AlNiRhTi (space group F-43m, no. 216) was studied in optB88-vdW, where its D(E) averaged from about 0.2 eV below to about 0.2 eV above E_F equals 0.903 states/eV per atom and its avg. Fermi velocity v_F equals 2.679 10⁵ m/s. As measured, Ta0.6W0.4 (alloy, Im-3m) has a Young's modulus of 290 GPa (polycrystal, powder metallurgy, read from smoothed curve). Within HISS, Ta3W2 (space group C2/m, no. 12) is found to have a D(E) averaged from about 0.2 eV below to about 0.2 eV above E_F of 0.635 states/eV per atom, a Voigt–Reuss–Hill shear modulus of 79.53 GPa, an aggregate Young's modulus Y (VRH) of 216.0 GPa, a polycrystalline Poisson's ratio ν (Hill average) of 0.358, a longitudinal wave velocity of the polycrystalline aggregate of 4.496 km s⁻¹ and a polycrystalline shear wave velocity of 2.115 km s⁻¹. AlCV2 MAX phase (space group P6_3/mmc, no. 194) (+4.5% [1-100] uniaxial strain, lateral dimensions fixed) was studied in HSE, where its D(E) averaged from about 0.2 eV below to about 0.2 eV above E_F equals 0.461 states/eV per atom, its E_strained − E_unstrained equals 24.20 meV/atom and its σ (uniaxial, tension positive) equals 14.09 GPa. Within GGA-PBEsol, CN2TiW2 (space group P3m1, no. 156) is found to have a D(E) averaged from about 0.2 eV below to about 0.2 eV above E_F of 0.371 states/eV per atom. BaIn2Ga2 (space group I4/mmm) (+3.6% biaxial strain in the (110) plane, other dimensions held) was studied in GGA-PBEsol, where its D(E) averaged from about 0.2 eV below to about 0.2 eV above E_F equals 0.306 states/eV per atom, its E_strained − E_unstrained equals 20.77 meV/atom and its half-trace of the in-plane stress tensor (compression negative) equals 3.305 GPa. Within optB86b-vdW, CSnTa2 (space group R-3m, no. 166) is found to have a D(E) averaged from about 0.2 eV below to about 0.2 eV above E_F of 0.581 states/eV per atom and an avg. Fermi velocity v_F of 5.310 10⁵ m/s. Ni6SnTa (space group P4/mmm, no. 123) was studied in LDA, where its D(E) averaged from about 0.2 eV below to about 0.2 eV above E_F equals 0.584 states/eV per atom. Within HSE, Cu3Ge (space group Pm-3m, no. 221) is found to have a D(E) averaged from about 0.2 eV below to about 0.2 eV above E_F of 0.246 states/eV per atom and an avg. Fermi velocity v_F of 12.58 10⁵ m/s. B2MgRh2 (space group I4/mmm, no. 139) was studied in r²SCAN, where its D(E) averaged from about 0.2 eV below to about 0.2 eV above E_F equals 0.129 states/eV per atom, its direction-averaged Drude plasma frequency equals 3.542 eV, its ab-plane unscreened plasma frequency equals 3.793 eV, its bare c-axis plasma frequency ω_p,c equals 2.980 eV, its directionally averaged resistivity–mean free path product equals 26.89 10⁻¹⁶ Ω m² and its in-plane ρλ product equals 23.89 10⁻¹⁶ Ω m². As2In4NP (space group P-42m, no. 111) was studied in HSE12s, where its D(E) averaged from about 0.2 eV below to about 0.2 eV above E_F equals 0.033 states/eV per atom, its Voigt–Reuss–Hill shear modulus equals 35.00 GPa, its aggregate Young's modulus Y (VRH) equals 91.11 GPa, its elastic constant C11 equals 109.5 GPa, its elastic constant C12 equals 60.46 GPa and its elastic constant C13 equals 59.96 GPa. LiPSn (space group P6_3mc, no. 186) (constrained to the LiZnP lattice) was studied in revTPSS, where its D(E) averaged from about 0.2 eV below to about 0.2 eV above E_F equals 0.296 states/eV per atom. Co3Si (space group Pm-3m) (+0.75% biaxial strain in the (111) plane) was studied in TPSS, where its D(E) averaged from about 0.2 eV below to about 0.2 eV above E_F equals 1.360 states/eV per atom, its avg. Fermi velocity v_F equals 1.683 10⁵ m/s, its spin polarization near E_F equals -73.73 % and its maximum site-projected spin moment equals 1.076 μ_B. Ge2HgMgTe4 (space group P2/m, no. 10) was studied in rVV10, where its D(E) averaged from about 0.2 eV below to about 0.2 eV above E_F equals 0.271 states/eV per atom. Within GGA-PBEsol, cubic perovskite BaMoO3 (space group Pm-3m, no. 221) (biaxially strained by +3.6% in the (001) plane, cell otherwise fixed) is found to have a D(E) averaged from about 0.2 eV below to about 0.2 eV above E_F of 0.417 states/eV per atom, an E_strained − E_unstrained of 41.20 meV/atom and a half-trace of the in-plane stress tensor (compression negative) of 13.47 GPa. Within HSEsol, Au5Sc (space group F-43m, no. 216) is found to have a D(E) averaged from about 0.2 eV below to about 0.2 eV above E_F of 0.516 states/eV per atom. Within r2SCAN-L, Au3O (space group P-31m, no. 162) is found to have a D(E) averaged from about 0.2 eV below to about 0.2 eV above E_F of 0.255 states/eV per atom.